Calculated properties

formula, symmetry, case, method, result
tetragonal Al6AuCuY2, "P4mm, tetragonal", 197Au Mössbauer spectrum, r2SCAN, quadrupolar splitting for Au -0.24 mm/s; EFG V_zz (Au) -2.30 ×10²¹ V/m²; η_Q(Au) 0.00
hexagonal AuSc4C2S, "P-6m2, hexagonal", 197Au Mössbauer spectrum, r2SCAN, quadrupolar splitting for Au 0.39 mm/s; EFG V_zz (Au) 3.64 ×10²¹ V/m²; η_Q(Au) 0.00
orthorhombic IrOF2, "Pca21, orthorhombic", 193Ir Mössbauer spectrum, r2SCAN+rVV10, quadrupolar splitting for Ir -1.85 mm/s; EFG V_zz (Ir) -11.1 ×10²¹ V/m²; η_Q(Ir) 0.70
rhombohedral Zn15Au2La2, "R-3m, rhombohedral", 197Au Mössbauer spectrum, r2SCAN, quadrupolar splitting for Au 0.25 mm/s; EFG V_zz (Au) 2.37 ×10²¹ V/m²; η_Q(Au) 0.00
monoclinic AuHF6, "C2, monoclinic", 197Au Mössbauer spectrum, r2SCAN+rVV10, quadrupolar splitting for Au -2.37 mm/s; EFG V_zz (Au) -22.2 ×10²¹ V/m²; η_Q(Au) 0.16
hexagonal GaIrNb, "P-6m2, hexagonal", 193Ir Mössbauer spectrum, r2SCAN, quadrupolar splitting for Ir 1.82 mm/s; EFG V_zz (Ir) 11.8 ×10²¹ V/m²; η_Q(Ir) 0.00
monoclinic AuAgF5, "C2/c, monoclinic", 197Au Mössbauer spectrum, r2SCAN+rVV10, quadrupolar splitting for Au -1.83 mm/s; EFG V_zz (Au) -17.1 ×10²¹ V/m²; η_Q(Au) 0.21
Ac4Ir2Se, R-3m, 193Ir Mössbauer spectrum, r2SCAN+rVV10, quadrupolar splitting for Ir -0.43 mm/s; EFG V_zz (Ir) -2.77 ×10²¹ V/m²; η_Q(Ir) 0.00
orthorhombic AuYTe2, "Amm2, orthorhombic", 197Au Mössbauer spectrum, r2SCAN+rVV10, quadrupolar splitting for Au 0.24 mm/s; EFG V_zz (Au) 2.19 ×10²¹ V/m²; η_Q(Au) 0.39
tetragonal Zn2Au2Sb, "I4/mmm, tetragonal", 197Au Mössbauer spectrum, r2SCAN, quadrupolar splitting for Au -2.13 mm/s; EFG V_zz (Au) -20.1 ×10²¹ V/m²; η_Q(Au) 0.00
Zr6IrIn, R-3, 193Ir Mössbauer spectrum, r2SCAN, quadrupolar splitting for Ir -0.81 mm/s; EFG V_zz (Ir) -5.27 ×10²¹ V/m²; η_Q(Ir) 0.00
tetragonal Zn6Au2Sr, "P4/mmm, tetragonal", 197Au Mössbauer spectrum, r2SCAN, quadrupolar splitting for Au -1.63 mm/s; EFG V_zz (Au) -15.4 ×10²¹ V/m²; η_Q(Au) 0.00
Rb2Au2TiS4, P42/mcm, 197Au Mössbauer spectrum, r2SCAN+rVV10, quadrupolar splitting for Au -1.18 mm/s; EFG V_zz (Au) -11.0 ×10²¹ V/m²; η_Q(Au) 0.25
rhombohedral ZnIrSr2, "R3m, rhombohedral", 193Ir Mössbauer spectrum, r2SCAN+rVV10, quadrupolar splitting for Ir 2.14 mm/s; EFG V_zz (Ir) 13.9 ×10²¹ V/m²; η_Q(Ir) 0.00
NaSr3IrO6, R-3c, 193Ir Mössbauer spectrum, r2SCAN, quadrupolar splitting for Ir 3.64 mm/s; EFG V_zz (Ir) 23.6 ×10²¹ V/m²; η_Q(Ir) 0.13
hexagonal AlIrMg2, "P63/mmc, hexagonal", 193Ir Mössbauer spectrum, r2SCAN, quadrupolar splitting for Ir -1.35 mm/s; EFG V_zz (Ir) -8.74 ×10²¹ V/m²; η_Q(Ir) 0.00
orthorhombic IrFe14Ge, "Cmmm, orthorhombic", 193Ir Mössbauer spectrum, r2SCAN, quadrupolar splitting for Ir 3.44 mm/s; EFG V_zz (Ir) 22.1 ×10²¹ V/m²; η_Q(Ir) 0.21
hexagonal AlAuHf4C2, "P-6m2, hexagonal", 197Au Mössbauer spectrum, r2SCAN, quadrupolar splitting for Au -4.37 mm/s; EFG V_zz (Au) -41.2 ×10²¹ V/m²; η_Q(Au) 0.00
orthorhombic AuY3C, "Pnma, orthorhombic", 197Au Mössbauer spectrum, r2SCAN, quadrupolar splitting for Au -3.56 mm/s; EFG V_zz (Au) -33.4 ×10²¹ V/m²; η_Q(Au) 0.14
orthorhombic AuZnRbSe2, "Cmme, orthorhombic", 197Au Mössbauer spectrum, r2SCAN+rVV10, quadrupolar splitting for Au -5.05 mm/s; EFG V_zz (Au) -44.5 ×10²¹ V/m²; η_Q(Au) 0.65
monoclinic AuYGeTe3, "P21/m, monoclinic", 197Au Mössbauer spectrum, r2SCAN+rVV10, quadrupolar splitting for Au 3.22 mm/s; EFG V_zz (Au) 29.1 ×10²¹ V/m²; η_Q(Au) 0.51
orthorhombic AuIrB, "Fddd, orthorhombic", 193Ir Mössbauer spectrum, r2SCAN, quadrupolar splitting for Ir 0.83 mm/s; EFG V_zz (Ir) 5.32 ×10²¹ V/m²; η_Q(Ir) 0.33
tetragonal Ir2LaGe2, "I4/mmm, tetragonal", 193Ir Mössbauer spectrum, r2SCAN, quadrupolar splitting for Ir -1.03 mm/s; EFG V_zz (Ir) -6.70 ×10²¹ V/m²; η_Q(Ir) 0.00
tetragonal Ir2CaSrN2, "P-4m2, tetragonal", 193Ir Mössbauer spectrum, r2SCAN, quadrupolar splitting for Ir -8.65 mm/s; EFG V_zz (Ir) -56.1 ×10²¹ V/m²; η_Q(Ir) 0.05